1. Ti4Fe (I4/m), +1.6% biaxial strain in the (001) plane, other dimensions held: PBEsol (remark: without LO-TO splitting) highest Γ-point phonon frequency 267 cm-1
2. SiGe2 (P-3m1): PBEsol E_form 0.0 eV/atom
3. Ag2ZnSnTe4 (I-4): r2SCAN (remark: without LO-TO splitting) highest Γ-point phonon frequency 179 cm-1
4. GaAl3N4 (Pmn2_1): r2SCAN volume per atom 11 A^3/atom